Calculations on SnGe$_{3}$O$_{8}$ [Immm] (ε_[010] = +1.2%, uniaxial) with PET-OMAD-S (machine-learned potential) yield an energy relative to the unstrained cell of 1.579 meV/atom and a uniaxial stress, positive in tension of 4.096 GPa.

Calculations on a nanosheet of HfZrS$_{4}$ (isotropic in-plane strain of +6%) with SevenNet-l3i5 (machine-learned potential) yield an energy relative to the unstrained cell of 69.73 meV/atom and a mean in-plane stress, positive in tension of 4.212 N/m.

With PET-MAD-S 1.6 (machine-learned potential), we obtain for TiMoRu$_{6}$ [P$\bar{6}$m2] ((11$\bar{2}$0)-plane biaxial strain: -0.8%) an energy relative to the unstrained cell of 1.590 meV/atom and a mean in-plane stress, positive in tension of -2.403 GPa.

Calculations on AlSb [F-43m] (+4.5% biaxial strain in the (111) plane) with DFT-PBE yield an energy relative to the unstrained cell of 38.69 meV/atom and a mean in-plane stress, positive in tension of 4.188 GPa.